According to hybrid DFT (HSE06), rhombohedral Cd2HfTiO6 (cadmium hafnium titanium oxide) [No. 146] has an absorption edge at α = 10 μm⁻¹ of 5.128 eV, a 589 nm reflectivity of 11.68 %, a RI at 589 nm of 2.038, an imaginary refractive index (589 nm) of 0.000, a RI at 193 nm of 2.161 and an imaginary refractive index (193 nm) of 0.812.
According to CAM-B3LYP, orthorhombic CsHg2TlSe4 (cesium mercury thallium selenide) [No. 23] has an absorption edge at α = 10 μm⁻¹ of 5.121 eV, a 589 nm reflectivity of 13.34 %, a RI at 589 nm of 2.151, an imaginary refractive index (589 nm) of 0.000, a RI at 193 nm of 2.725 and an imaginary refractive index (193 nm) of 1.380.